{"formula": "La2WN4", "sg": "Fddd", "case": "(010) surface, 13.3 Å film", "xc": "HISS", "remark": "doubtful: it includes the strain energy of another functional's geometry", "surface energy [J/m²]": 1.42}
{"formula": "tetragonal RuHf2(110)", "sg": "P4/mmm", "case": "9.1 Å film", "xc": "PET-OMat-S (machine-learned potential)", "surface energy [J/m²]": 1.76}
{"formula": "rhombohedral RhMg2Sr(11-20)", "sg": "R3m", "case": "9.2 Å film", "xc": "PBEsol", "surface energy [J/m²]": 0.80}
{"formula": "rhombohedral ZnAgPdCa(11-20)", "sg": "R3m", "case": "6.6 Å film", "xc": "r2SCAN+SOC", "surface energy [J/m²]": 0.98}
{"formula": "tetragonal WZn2MgN4(100)", "sg": "I-42m", "case": "11.7 Å film", "xc": "r2SCAN", "surface energy [J/m²]": 2.35}
{"formula": "Ba2Zn", "sg": "I4/mcm", "case": "(101) surface, 5.5 Å film", "xc": "LDA", "surface energy [J/m²]": 0.78}
{"formula": "trigonal CuCoRhIr(11-20)", "sg": "P3m1", "case": "4.0 Å film", "xc": "optB88-vdW", "remark": "doubtful: it includes the strain energy of another functional's geometry", "surface energy [J/m²]": 2.80}
{"formula": "RhAsTe", "sg": "P213", "case": "(001) surface, 12.3 Å film", "xc": "OFR2", "remark": "doubtful: it includes the strain energy of another functional's geometry", "surface energy [J/m²]": 1.02}